Computed values

When the complex formed by a tin substitutional and a gallium substitutional in silicon (Si) (spin magnetic moments of 0 and 1 μB in charge states +1 and 0, respectively) is calculated with HSE06 (remark: one charge would lose its carrier to a band; such values missed their lab check), the reorganisation energy λ for q = +1, starting at the q = 0 equilibrium geometry is 0.04 eV, the SHR in charge state +1, from the geometry of charge state 0 is 1.9, the effective vibrational quantum ħΩ at charge +1 along the generalized coordinate Q between charge states +1 and 0 is 18 meV, the reorganisation energy λ for q = 0, starting at the q = +1 equilibrium geometry is 0.09 eV, the SHR in charge state 0, from the geometry of charge state +1 is 3.8 and the effective vibrational quantum ħΩ at charge 0 along the generalized coordinate Q between charge states +1 and 0 is 23 meV.
When a carbon-on-oxygen substitution in ordered Hf₀.₅Zr₀.₅O₂ (Pc) (O site, 2 Hf + 2 Zr neighbours at a mean 2.19 Å, net moment 1 μB at charge +3 and 0 μB at charge +2) is calculated with r2SCAN (remark: it has rearranged away from the named sites; the host also self-traps holes; such barriers missed their lab check, and real ones can be far lower), the hole capture barrier Eb (classical, CCD, initial charge state q = +2) is 0.27 eV and the non-radiative hole-capture barrier by Marcus theory, starting from charge state +2 is 0.28 eV.
When Au at the coincidence boundary between Mo (110) and TiN (001) (0.84 nm² of interface per solute atom, surface cell ratio 12:10, relative rotation 26.2°, residual TiN strain -1.9% / -4.1%) is calculated with r2SCAN (remark: not checked against measurements; an idealized interface, with no sites tried inside the TiN; the fracture surfaces are metastable), the free-surface segregation energy of a solute from a substitutional site in bulk Mo to the Mo fracture surface (negative if bound) is -2.46 eV.
We ran r2SCAN on Co on Sn's site in rutile SnO2 (P42/mnm) (net spin 1 μB at charge 0 and 2 μB at charge -1, in a metastable form at charge -1) (remark: a lower electronic state was found; this method missed its lab check) and found that its charge-state transition level (-/0) referenced to the VBM is 1.43 eV and its charge-state transition level (-/0) under the CBM is 0.35 eV.
When inward diffusion of B at the Rh(100) surface (1.7 B atoms/nm², from its most stable site on the surface to that up to 2.15 Å deep) is calculated with r²SCAN+rVV10 + harmonic transition-state theory on rescaled rev-vdW-DF2 geometries and vibrations (remark: not checked against measurements), the decadic logarithm of the 200 °C rate coefficient in s⁻¹ is -1.7, the decadic logarithm of the 300 °C rate coefficient in s⁻¹ is 0.9 and the decadic logarithm of the 400 °C rate coefficient in s⁻¹ is 2.7.
When a surface Hf atom (bonded to 6 O, and to N of the adsorbate; 1.1 Å below the adsorbate-free surface's top heavy atom) beside intact adsorbed NF3 on clean m-HfO₂(1̄11) (coverage 0.76 × 10¹⁴ cm⁻²) is calculated with r²SCAN on r²SCAN+rVV10 geometries (remark: at best metastable, as a reacted form is lower), the ground-state partial charge on Hf from Bader analysis is 2.63 e and the Bader charge on Hf in the core-hole state, including the charge of the hole is 2.75 e.
When an O atom (bonded to 2 Si at 1.62 to 1.65 Å with an angle of 132°; 2.6 Å from the defect's centre; 6.3 Å into the amorphous SiO2 from the interface) at an O vacancy (charge 0; 4.9 Å into the amorphous SiO2 from the interface) in a stack of monoclinic-phase (001) HfO₂ on top of a-SiO₂ is calculated with PBEsol ΔSCF on HSE06 geometries (remark: atoms' shifts narrowly missed their lab check; one small model of the interface; includes this model's interface dipole), the EB(O 1s) − mean EB(O 1s, interior of defect-free monoclinic HfO₂) is 1.55 eV, the O 1s binding energy shift due to initial-state effects, taking as reference the mean line inside the defect-free monoclinic HfO₂ layer is 0.11 eV and the total minus initial-state O 1s binding-energy shift, both referenced to the average inside monoclinic HfO₂ without the defect is 1.44 eV.
We ran r²SCAN+rVV10 on a surface O atom (bonded to H and Si, and to Ga of the adsorbate; donating an H bond to O; 0.1 Å below the adsorbate-free surface's top heavy atom) beside the adsorbed product of the step O-GaEt2* → O-GaHEt* + CH2=CH2 (earlier: GaEt3 binds at O-H and loses Et as C2H6) on α-cristobalite SiO₂(101) with 4.9 Q³ silanols/nm² (coverage 0.61 × 10¹⁴ cm⁻²) (remark: the product may have lower forms) and found that its O-H bond distance is 0.97 Å, its O-Si bond distance is 1.67 Å, its surface–adsorbate O–Ga bond length is 2.19 Å and its H···O hydrogen-bond length (as donor) is 2.29 Å.
We ran B3LYP-D4/C-PCM on the third intermediate in the aqueous cleavage of the Ge-O bond of Ge(GeH3)(OH)2-OGeH3 (a cluster model of germanium's native oxide) by HF (3 further explicit waters, etchant at 1 mol/L, associative path; at this point: adduct) and found that its germanium–oxygen separation along the bond to the leaving group is 2.085 Å, its Ge-F bond length (entering group) is 1.891 Å and its angle between the newly bound group and the leaving group at the reaction center is 173 degrees.
We ran HISS on near-interface C_O plus H in an a-HfO₂/a-InGaZnO₄ stack (in the amorphous InGaZnO₄, 3.1 Å away from interface 1) (remark: one site in one model; one charge is only metastable; the glass itself may hold the carrier; its depth differs with its charge; the same calculation in HSE06 missed its lab check) and found that its Et − Ev (+1/0), a-InGaZnO₄ is 4.14 eV.
When a platinum-on-aluminum substitution in OsAl (Pm3̄m) (chemical potentials bounded by the elemental phases or spontaneous vacancy formation, competing compounds not considered) is calculated with optB86b-vdW on r²SCAN geometries (remark: not checked against measurements), the dissolution energy of Pt from bulk Pt (Os-rich) is 0.97 eV and the dissolution energy of Pt from bulk Pt (Al-rich) is 1.71 eV.
When an O atom (bonded to 2 Ga and 1 Zn at 1.87 to 1.94 Å) in non-crystalline Ga-Zn oxide of metal composition Ga:Zn = 2:1 (pristine, quenched model 4) is calculated with HSE06 on r²SCAN geometries (remark: such values missed their lab check; a learned potential made the glass), the ¹⁷O quadrupolar coupling constant C_Q is 5.36 MHz.
We ran LAK ΔSCF on r²SCAN geometries on a Zn atom (neighbours O at 1.94, 1.96 and 2.22 Å; H at 1.60 Å; nearest metal In at 2.79 Å; 1.6 Å from the defect) at an O vacancy with one H 2.9 Å away (charge -1; as H on metal; the missing O was bonded to 3 In and 1 Zn; the metals nearest to the vacant site are In at 1.9 Å, In at 2.1 Å, Zn at 2.2 Å, In at 2.2 Å and In at 3.6 Å) in amorphous In-Ga-Zn-O (In:Ga:Zn = 4:1:1) (remark: not checked against measurements; a learned potential made the glass; it may ionize in a larger cell; metals trap two of the electrons, and in HSE06 such forms are almost never as stable as charge +1; without the cell's charged background, about 0.2 eV higher per unit of positive charge) and found that its XPS chemical shift ΔEb of the Zn 2p level relative to its mean in the defect-free film is -0.03 eV.
We ran DD-PBE0 on HSE06 geometries on a cobalt-on-silicon substitution in 3C-silicon carbide (3C polytype, charge -1, spin 2, about D2d symmetry, nucleus: Si with 4 C at 1.85 to 1.89 Å, 3.08 Å from the atom with the most spin, mean of 8 alike) (remark: the isotropic part lacks core polarization) and found that its Fermi-contact hyperfine coupling a for silicon-29 is -1.32 MHz and its ²⁹Si anisotropic hyperfine parameter b (with A∥ = a + 2b) is -0.44 MHz.
When an O atom (of a hydroxyl; neighbours Ga at 1.87 Å (which has 4 O), In at 2.37 Å (6 O); H at 0.970 Å; 0.97 Å from the defect) at interstitial H (charge -1; as a hydroxyl; nearest metals Ga at 2.4 Å, In at 2.7 Å, Ga at 3.0 Å, Ga at 3.3 Å and Ga at 3.4 Å) in amorphous In-Ga-Zn-O (In:Ga:Zn = 1:4:1) is calculated with r2SCAN (remark: such values missed their lab check; a learned potential made the glass; metals trap two of the electrons, and in HSE06 such forms are almost never as stable as charge +1; includes a lasting rearrangement of the glass; the sign means little, as η is near 1), the ¹⁷O quadrupolar coupling constant C_Q is -6.35 MHz and the quadrupole asymmetry parameter η is 0.99.
We ran RPBE//rev-vdW-DF2 on the reaction Cu(P(CH3)3)(Cp)* → Cu(Cp)* + P(CH3)3* on Al/Cu-terminated η2-CuAl(001) (axes b < c < a) (remark: this method puts whole depositions too far uphill) and found that its ΔEr (each adsorbed species calculated separately) is -0.73 eV.
We ran DD-RSH-CAM on a tantalum-on-indium substitution in ordered In₀.₅Al₀.₅P (P4̄m2) and found that its nearest-neighbour Ta–P distance, charge state +2 is 2.40 Å, its magnitude of the Ta displacement from its lattice site for defect charge +2 is 0.02 Å, its nearest-neighbour Ta–P distance, charge state +1 is 2.42 Å, its magnitude of the Ta displacement from its lattice site for defect charge +1 is 0.01 Å, its nearest-neighbour Ta–P distance, charge state 0 is 2.45 Å and its magnitude of the Ta displacement from its lattice site for defect charge 0 is 0.01 Å.
We ran r2SCAN on fluorine interstitial (F_i) in amorphous In-Ga oxide with In:Ga = 3:1 (site where it relaxes to a fluoride ion in charge state -1, F coordinated to two In atoms at 2.06 and 2.17 Å, EF at the CBM, relative to ½F₂) (remark: a learned potential made the glass; not checked against measurements; one site in one model; includes a lasting rearrangement of the glass) and found that its E^f (q = -1) is -2.88 eV.
We ran TASK on r²SCAN geometries on substitutionally Sb-doped Zn₂SnO₄ (P₄₁₂₂) (12.5% of Zn sites, 3.1×10²¹ cm⁻³) (ordered array of neutral impurities, 4 nearest-neighbor O, pure host's r2SCAN lattice, local symmetry 2, spin-orbit coupling neglected) (remark: not checked against measurements) and found that its calculated average in-gap impurity band energy relative to the VBM is 1.18 eV, its calculated lower edge of the impurity band (IB) in the bandgap relative to EV is 0.34 eV, its calculated E_max(in-gap impurity band) − Ev is 1.60 eV, its occupied fraction of the impurity-derived gap states is 100 %, its Sb site-projected character of the impurity band (IB) within the bandgap is 29 % and its degree of localisation of the in-gap impurity band on the atoms neighbouring Sb is 50 %.
We ran r2SCAN on iridium monosilicide (IrSi) (Pnma) (MnP structure with b < a < c, sheared on the (101) plane in the [010] direction, remaining stresses relaxed to zero) and found that its strain normal to the shear plane at 1.4% shear strain is 0.0 %, its strain normal to the shear plane at 3.5% shear strain is 0.1 %, its strain normal to the shear plane at 7% shear strain is 0.5 %, its strain normal to the shear plane at 10.5% shear strain is 1.2 % and its strain normal to the shear plane at 14% shear strain is 1.9 %.
When I migration by the interstitial mechanism in Mo (Im-3m) is calculated with RPBE on rescaled r²SCAN geometries (remark: not checked against measurements; the small cell strains the interstitial, raising its energy; the small cell strains the saddle, raising its energy), the activation barrier for 3D migration neglecting zero-point vibrational energy is 0.53 eV and the energy barrier to diffusion in 3D with zero-point vibrational energy from r2SCAN is 0.52 eV.
We ran LAK on r²SCAN geometries on an H atom (neighbours In at 1.81 Å (which has 4 O), In at 1.92 Å (5 O); nearest O at 2.75 and 2.85 Å) at an O vacancy holding one H (charge 0; as H on metal; the missing O was bonded to 3 In; nearest metals In at 2.1 Å, In at 2.2 Å, In at 2.8 Å, In at 3.5 Å and Zn at 3.6 Å) in non-crystalline In-Zn oxide of metal composition In:Zn = 1:5 (remark: not checked against measurements; a learned potential made the glass; it may ionize in a larger cell; this form is never the stable one in HSE06) and found that its isotropic part of the ¹H hyperfine tensor is 48.4 MHz, its A_min(¹H) (hyperfine principal value of smallest magnitude) is 45.4 MHz, its principal value of A(¹H) with the second-largest magnitude is 46.3 MHz and its ¹H hyperfine coupling tensor principal component (largest in magnitude) is 53.5 MHz.
We ran PBEsol on HSE06 geometries on a tantalum-on-aluminum substitution in aluminum nitride (AlN) (charge -1, spin 3/2, about Cs symmetry, nucleus: Ta with 5 N at 2.08 to 2.79 Å, part of the defect and with the most spin) (remark: transition-metal guests' couplings missed their lab check; sensitive to the k-mesh; much of the isotropic part may be the PAW potential's error; the PAW potential made test molecules' isotropic parts too large; rough, as it's sensitive to the k-mesh; the orbital term is left out, and may be large; the isotropic part lacks core polarization) and found that its ¹⁸¹Ta isotropic hyperfine constant a is 18.9 MHz.
When an O atom (bonded to 2 In and 1 Ga; 3.84 Å from the defect) at interstitial H (charge -1; as H on metal; nearest metals Ga at 1.5 Å, Ga at 2.6 Å, Ga at 2.9 Å, In at 2.9 Å and Ga at 3.0 Å) in amorphous In-Ga oxide (In:Ga = 1:1) is calculated with r2SCAN (remark: such values missed their lab check; a learned potential made the glass; usually not the lowest form at this charge; includes a lasting rearrangement of the glass), the ¹⁷O quadrupolar coupling constant C_Q is 5.18 MHz and the quadrupole asymmetry parameter η is 0.52.